Computed values

DFT-r2SCAN run on PbSb2O6-type calcium metaantimonate in P-31m, trigonal, (11-20) face, thickness t = 10.6 Å finished: electron affinity = 4.98 eV